{"compound": "Ba4Ta2O9", "space_group": "P63/m", "system": "Ti substituting for Ta, 1 in 4", "method": "PBEsol", "substitutional energy [eV]": 2.2}
{"compound": "Pb3SnTe4", "space_group": "P4/mmm", "system": "Sb substituting for Pb (SbPb) (site 2 of 2), substituted fraction x = 1/12", "method": "PET-OMat-S (machine-learned potential)", "substitutional energy [eV]": 1.0}
{"compound": "La2CuO4", "space_group": "Cmce", "system": "Ag substituting for Cu (AgCu), substituted fraction x = 1/4", "method": "PBE", "substitutional energy [eV]": 1.5}
{"compound": "B1 HfC", "system": "N substituting for C (NC), substituted fraction x = 1/16", "method": "r2SCAN", "substitutional energy [eV]": -2.3}
{"compound": "Cd2PCl", "space_group": "R3m", "system": "Se substituting for Cl (SeCl), biaxially strained by +2.4% in the ordered crystal's own (0001) plane, 1 out of 7", "method": "PBE+D3", "substitutional energy [eV]": 0.3}
{"compound": "Ga4NPAs2", "space_group": "I-4", "system": "Si substituting for N, 1 in 4", "method": "SevenNet-l3i5+D3(BJ) (machine-learned potential)", "substitutional energy [eV]": 0.6}
{"compound": "W2SSe3", "space_group": "P3m1", "system": "P substituting for Se (site 2 of 3), 1 in 12", "method": "rev-vdW-DF2", "substitutional energy [eV]": 1.1}
{"compound": "orthorhombic BaSi2", "space_group": "Pnma", "system": "As substituting for Si (site 3 of 3), 1 in 16", "method": "LDA", "remark": "doubtful: it includes the strain energy of another functional's geometry", "substitutional energy [eV]": -0.3}